Q: What does DD-r²SCAN give for F_i in monoclinic HfO2 (net spin moment: 2 μB for charge +1, 1 μB for charge 0, metastable defect configuration for charge 0) (remark: the same atoms are lower as another defect; from an extrapolated curve; such barriers missed their lab check, and real ones can be far lower)?
A: The classical electron trapping barrier from configuration-coordinate potential energy curves, defect charge +1 before capture is 2.50 eV.